{"formula": "monoclinic hafnium oxide", "sg": "P21/c", "case": "carbon interstitial defect, spin magnetic moments of 1 and 0 μB in charge states +1 and 0, respectively", "xc": "HISS", "remark": "such values missed their lab check", "E_rel (q = +1, from the q = 0 geometry) [eV]": 1.60, "Huang–Rhys factor on the q = +1 potential energy surface, starting from the q = 0 structure": 40, "effective mode energy in charge state +1, one-dimensional +1/0 configuration coordinate [meV]": 36, "E_rel (q = 0, from the q = +1 geometry) [eV]": 1.67, "Huang–Rhys factor on the q = 0 potential energy surface, starting from the q = +1 structure": 34, "effective mode energy in charge state 0, one-dimensional +1/0 configuration coordinate [meV]": 46}
{"formula": "4H-SiC", "sg": "P63mc", "case": "B on Si's site next to a vacancy of Si, on the hexagonal site of Si and the hexagonal site of Si, net spin 3 μB at charge -2 and 2 μB at charge -3, in a metastable form at charge -3", "xc": "HISS", "remark": "the spin is unsure; the pair isn't bound at some charges; such values missed their lab check", "E_rel (q = -2, from the q = -3 geometry) [eV]": 0.40, "Huang–Rhys factor on the q = -2 potential energy surface, starting from the q = -3 structure": 5.6, "effective mode energy in charge state -2, one-dimensional -2/-3 configuration coordinate [meV]": 63, "E_rel (q = -3, from the q = -2 geometry) [eV]": 0.42, "Huang–Rhys factor on the q = -3 potential energy surface, starting from the q = -2 structure": 5.5, "effective mode energy in charge state -3, one-dimensional -2/-3 configuration coordinate [meV]": 68}
{"formula": "Si (silicon)", "case": "platinum at a substitutional site, spin magnetic moments of 0 and 1 μB in charge states +2 and +1, respectively", "xc": "DD-r2SCAN", "remark": "such values missed their lab check", "E_rel (q = +2, from the q = +1 geometry) [eV]": 0.11, "Huang–Rhys factor on the q = +2 potential energy surface, starting from the q = +1 structure": 7.2, "effective mode energy in charge state +2, one-dimensional +2/+1 configuration coordinate [meV]": 16, "E_rel (q = +1, from the q = +2 geometry) [eV]": 0.12, "Huang–Rhys factor on the q = +1 potential energy surface, starting from the q = +2 structure": 7.8, "effective mode energy in charge state +1, one-dimensional +2/+1 configuration coordinate [meV]": 16}
{"formula": "beta-Si3N4", "sg": "P63/m", "case": "vacancy of Si, net spin 0 μB at charge -2 and 1 μB at charge -3", "xc": "DD-r2SCAN", "remark": "a lower electronic state was found; such values missed their lab check", "E_rel (q = -2, from the q = -3 geometry) [eV]": 2.37, "E_rel (q = -3, from the q = -2 geometry) [eV]": 3.44}
{"formula": "alpha-quartz silica", "sg": "P3221", "case": "native oxygen interstitial, M_tot = 1 μ_B at q = +1, M_tot = 0 μ_B at q = 0, metastable state at q = +1", "xc": "HSE06", "remark": "from an extrapolated curve; such values missed their lab check", "E_rel (q = +1, from the q = 0 geometry) [eV]": 1.61, "Huang–Rhys factor on the q = +1 potential energy surface, starting from the q = 0 structure": 39}
{"formula": "GaN (gallium nitride)", "case": "vacancy-manganese pair (v_Ga–Mn_Ga), spin magnetic moments of 4 and 5 μB in charge states +1 and 0, respectively", "xc": "r2SCAN", "remark": "the spin is unsure; a lower electronic state was found; such values missed their lab check", "E_rel (q = +1, from the q = 0 geometry) [eV]": 0.60, "Huang–Rhys factor on the q = +1 potential energy surface, starting from the q = 0 structure": 11, "effective mode energy in charge state +1, one-dimensional +1/0 configuration coordinate [meV]": 50, "E_rel (q = 0, from the q = +1 geometry) [eV]": 0.67, "Huang–Rhys factor on the q = 0 potential energy surface, starting from the q = +1 structure": 12, "effective mode energy in charge state 0, one-dimensional +1/0 configuration coordinate [meV]": 49}
{"formula": "sapphire (alumina)", "case": "aluminum-site cadmium, spin magnetic moments of 2 and 1 μB in charge states +1 and 0, respectively", "xc": "DD-r2SCAN", "remark": "such values missed their lab check", "E_rel (q = +1, from the q = 0 geometry) [eV]": 0.92, "Huang–Rhys factor on the q = +1 potential energy surface, starting from the q = 0 structure": 21, "effective mode energy in charge state +1, one-dimensional +1/0 configuration coordinate [meV]": 30, "E_rel (q = 0, from the q = +1 geometry) [eV]": 1.11, "Huang–Rhys factor on the q = 0 potential energy surface, starting from the q = +1 structure": 24, "effective mode energy in charge state 0, one-dimensional +1/0 configuration coordinate [meV]": 35}
{"formula": "InGaZnO4", "sg": "P2/m", "case": "vacancy of In, with its cations ordered, on the In site with 6 O neighbours at a mean 2.19 Å, net spin 1 μB at charge 0 and 2 μB at charge -1, in a metastable form at charge 0", "xc": "DD-r2SCAN", "remark": "may be a broken-symmetry spin state; one charge is never the lowest (negative U); from an extrapolated curve; such values missed their lab check", "E_rel (q = 0, from the q = -1 geometry) [eV]": 1.32, "Huang–Rhys factor on the q = 0 potential energy surface, starting from the q = -1 structure": 44}